First-principles data

OH adsorbate on the clean (111) surface of gold, coverage 0.86 per nm², intact / RPBE (remark: the real surface's reconstruction is left out) / d_min(O_ads-Au_surf): 2.34 angstrom